Calculated properties

Task: estimate the r2SCAN+rVV10 result for Bi on Te's site in alpha-As2Te3 (C2/m) (on the 4i site with 3 As neighbours at a mean 2.80 Å) (remark: this charge state isn't settled).
Answer: distance from the Bi atom to its nearest neighbour, As (charge +1) 2.82 Å, displacement of the Bi atom from the lattice site (charge +1) 0.90 Å, distance from the Bi atom to its nearest neighbour, As (charge -1) 2.82 Å and displacement of the Bi atom from the lattice site (charge -1) 0.39 Å

Task: estimate the ωB97M-V/SMD//B3LYP-D4 result for the aqueous Si(SiH$_3$)(OH)$_2$-H + NH$_2$O⁻ reaction (Si-H cleavage, Si cluster model) (3 further explicit waters, etchant at 1 mol/L, associative path) (remark: this method missed its lab check; the change with temperature is unreliable; a lower path may exist).
Answer: Gibbs energy barrier at 80 °C (largest rise from the reactants or any minimum reached first) 66.6 kJ/mol and log10 of the Eyring rate per bond in s⁻¹ (80 °C, 1 mol/L of etchant) 3.0

Q: What does r2SCAN+rVV10 on rescaled PBEsol geometries give for the In impurity on the (111) surface of Rh (Fm-3m, No. 225) (unreconstructed, with the B step (close-packed, with a triangular microfacet), on the vicinal (332) surface with terraces 12.3 Å wide, one In per 8.0 Å of step) (remark: this method missed its lab check; run without spin, though the metal is nearly magnetic)?
A: The binding energy to the step (from its best terrace site to its best step site, positive if it gathers at steps) is 0.32 eV, the change in the step energy per length (on moving the In from the terrace to the step) is -40 meV/Å, the log10 of the ratio of its best step site's occupancy to its best terrace site's (dilute Boltzmann estimate at 25 °C) is 5.4, the log10 of the ratio of its best step site's occupancy to its best terrace site's (dilute Boltzmann estimate at 200 °C) is 3.4 and the log10 of the ratio of its best step site's occupancy to its best terrace site's (dilute Boltzmann estimate at 400 °C) is 2.4.

Task: estimate the PBEsol on HSE06 geometries result for In$_\text{Ga}$–Zn$_\text{Ga}$ in wurtzite GaN (P6$_3$mc, No. 186) (charge 0, spin 1/2, about Cs symmetry, nucleus: Ga with 4 N at 1.93 to 1.96 Å, 1.95 Å from the atom with the most spin, mean of 2 alike).
Answer: quadrupole coupling eQVzz/h of ⁶⁹Ga 9.14 MHz and net spin on the atom (in its Voronoi cell) 0.001 electrons

Q: What does rev-vdW-DF2 give for the band of the antisymmetric Si-N stretch of NH bonded to two Si (3 modes per cell) at the reacting site before the step N-H* + HfI4 → N-HfI3* + HI on β-Si$_3$N$_4$(0001) covered with NH$_2$ (6.0 nm⁻²) and NH (6.0 nm⁻²) (1.5 nm² cell) (remark: not checked against measurements; less sure, as it couples to atoms that were held)?
A: The infrared intensity (per cell, field normal to the surface) is 9.8 km/mol.

Task: estimate the r2SCAN with HSE06 band edges result for Re$_\text{Cd}$ in zinc blende CdS (remark: spin-orbit coupling matters here, and is left out; less sure for a partly filled d or f shell; an unsure finite-size correction).
Answer: transition level above valence band (+3/+2) 0.57 eV and transition level below conduction band (+3/+2) 1.53 eV

Q: What does r²SCAN give for Br trapped at a vacancy of Os in OsAl (Pm-3m) (Br next to 8 Al and 6 Os) (remark: not checked against measurements; the small cell strains the interstitial, raising its energy)?
A: The binding energy of interstitial Br to the vacancy (positive if they attract, without zero-point energy) is 6.12 eV and the binding energy of interstitial Br to the vacancy (positive if they attract, with zero-point energy) is 6.15 eV.

Q: What does CCSD(T)//ωB97X-D3(BJ) give for the gas-phase dissociation CuCp(C2H4) → Cu(C2H4) + Cp (remark: not checked against measurements)?
A: The bond dissociation energy at 0 K is 4.29 eV.